First-principles data

| crystal | case | theory | remark | change in electrostatic potential from the vacuum below to the vacuum above at s = 2.31 Å along the path [V] | change in electrostatic potential from the vacuum below to the vacuum above at s = 2.58 Å along the path [V] |
|---|---|---|---|---|---|
| 2D Ga2Se3 monolayer of the α-In2Se3 structure type | uniform polarization reversal at fixed lattice, starting with the fourfold metal below and sixfold above, s is the path length over all atoms | r²SCAN+rVV10 | not checked against measurements | -0.13 | 0.00 |